First-principles data

* the gas-phase ion-pair formation e⁻ + W(NtBu)2(NMe2)2 → W(NtBu)(NMe2)2⁺ + NtBu⁻ + e⁻: B2GP-PLYP-D3(BJ)//ωB97X-D3(BJ) (remark: not checked against measurements) thermochemical reaction threshold ΔE(0 K) 11.06 eV
* gas-phase dissociative electron attachment e⁻ + GeMe2Cl2 → GeMe2Cl + Cl⁻: PBE0-D3(BJ)//ωB97X-D3(BJ) (remark: not checked against measurements) thermochemical reaction threshold ΔE(0 K) 0.71 eV
* the gas-phase dissociative ionization e⁻ + Si(tBu)Cl3 → SiCl3⁺ + tBu + 2 e⁻: B2GP-PLYP-D3(BJ)//ωB97X-D3(BJ) (remark: not checked against measurements) thermochemical reaction threshold ΔE(0 K) 11.47 eV
* electron-impact dissociative attachment of RuOCl$_3$ gas forming RuOCl$_2$ and Cl⁻: ωB97M-V//ωB97X-D3(BJ) (remark: not checked against measurements; a ground state's spin is unsure) thermochemical reaction threshold ΔE(0 K) -1.44 eV
* gas-phase dissociative ionization e⁻ + EtCOOH → CH3CH2CO2 + H⁺ + 2 e⁻, parent molecule: propionic acid: ωB97M-V//ωB97X-D3(BJ) thermochemical reaction threshold ΔE(0 K) 18.15 eV
* the gas-phase dissociative electron attachment e⁻ + SnEt2Cl → SnEt2⁻ + Cl: ωB97M-V//ωB97X-D3(BJ) (remark: not checked against measurements) thermochemical reaction threshold ΔE(0 K) 2.29 eV
* appearance of F⁺ from gaseous GeFI$_2$ under electron impact (co-products: GeI$_2$ + 2 e⁻): B2GP-PLYP-D3(BJ)//ωB97X-D3(BJ) (remark: not checked against measurements) thermochemical reaction threshold ΔE(0 K) 20.79 eV
* gas-phase dissociative electron attachment e⁻ + Ta(NtBu)(OH) → Ta(OH)⁻ + NtBu: PBE0-D3(BJ)//ωB97X-D3(BJ) (remark: not checked against measurements) thermochemical reaction threshold ΔE(0 K) 5.49 eV
* gas-phase ion-pair formation e⁻ + AlMe2(iPr) → AlMe(iPr)⁺ + CH3⁻ + e⁻: PBE0-D3(BJ)//ωB97X-D3(BJ) (remark: not checked against measurements) thermochemical reaction threshold ΔE(0 K) 9.51 eV
* gas-phase dissociative ionization e⁻ + Rh(MeCp)(CO)2 → Rh(CO)2 + MeCp⁺ + 2 e⁻: r²SCAN-D4//ωB97X-D3(BJ) (remark: not checked against measurements; a ground state's spin is unsure) thermochemical reaction threshold ΔE(0 K) 11.52 eV
* the gas-phase dissociative ionization e⁻ + AsO2H → AsO2 + H⁺ + 2 e⁻: CCSD(T)//ωB97X-D3(BJ) (remark: not checked against measurements) thermochemical reaction threshold ΔE(0 K) 16.14 eV
* gas-phase dissociative ionization e⁻ + SnCl4(NCMe) → SnCl4 + MeCN⁺ + 2 e⁻, NCMe: acetonitrile: r²SCAN-D4//ωB97X-D3(BJ) (remark: not checked against measurements) thermochemical reaction threshold ΔE(0 K) 11.98 eV
* the gas-phase dissociative electron attachment e⁻ + SiF2(NCO) → SiF2 + NCO⁻: r²SCAN-D4//ωB97X-D3(BJ) (remark: not checked against measurements) thermochemical reaction threshold ΔE(0 K) -0.12 eV
* the gas-phase dissociative ionization e⁻ + Cu(OH) → Cu⁺ + OH + 2 e⁻: CCSD(T)//ωB97X-D3(BJ) (remark: not checked against measurements) thermochemical reaction threshold ΔE(0 K) 10.99 eV
* gas-phase dissociative electron attachment e⁻ + GeMe3Cl → GeMe3⁻ + Cl: PBE0-D3(BJ)//ωB97X-D3(BJ) (remark: not checked against measurements) thermochemical reaction threshold ΔE(0 K) 3.35 eV
* CoBr$_2$⁻ + O dissociation channel of electron attachment to an isolated CoOBr$_2$ molecule: CCSD(T)//ωB97X-D3(BJ) (remark: not checked against measurements; some of this molecule's thresholds have a large triples correction) thermochemical reaction threshold ΔE(0 K) -0.52 eV
* gas-phase ion-pair formation e⁻ + TaCl4(OEt) → TaCl4⁻ + OEt⁺ (rearranged) + e⁻: PBE0-D3(BJ)//ωB97X-D3(BJ) (remark: not checked against measurements; a ground state's spin is unsure) thermochemical reaction threshold ΔE(0 K) 8.55 eV
* gas-phase EI fragmentation WO$_2$Br + e⁻ → [WOBr]⁺ + O + 2e⁻: PBE0-D3(BJ)//ωB97X-D3(BJ) (remark: not checked against measurements) thermochemical reaction threshold ΔE(0 K) 15.32 eV
* reaction Nb(OH)₄(g) + e⁻ → Nb(OH)₃⁻(g) + OH(g): PBE0-D3(BJ)//ωB97X-D3(BJ) (remark: not checked against measurements) thermochemical reaction threshold ΔE(0 K) 4.09 eV
* gas-phase ion-pair formation e⁻ + C3H6 → allyl⁺ + H⁻ + e⁻, parent molecule: propene, allyl: allyl radical: PBE0-D3(BJ)//ωB97X-D3(BJ) (remark: not checked against measurements) thermochemical reaction threshold ΔE(0 K) 11.13 eV
* appearance of Cl⁺ from gaseous WCl$_2$Br$_3$ under electron impact (co-products: WClBr$_3$ + 2 e⁻): r²SCAN-D4//ωB97X-D3(BJ) (remark: not checked against measurements) thermochemical reaction threshold ΔE(0 K) 15.86 eV
* gas-phase dissociative electron attachment e⁻ + IrCp(C2H4)2 → Ir(C2H4)2⁻ + Cp: B2GP-PLYP-D3(BJ)//ωB97X-D3(BJ) (remark: not checked against measurements) thermochemical reaction threshold ΔE(0 K) 3.09 eV
* the gas-phase dissociative electron attachment e⁻ + SnF3(OH) → SnF2(OH)⁻ + F: B2GP-PLYP-D3(BJ)//ωB97X-D3(BJ) (remark: not checked against measurements) thermochemical reaction threshold ΔE(0 K) 0.80 eV
* gas-phase dissociative electron attachment e⁻ + InMe2(NCO) → InMe2 + NCO⁻: r²SCAN-D4//ωB97X-D3(BJ) (remark: not checked against measurements) thermochemical reaction threshold ΔE(0 K) 0.67 eV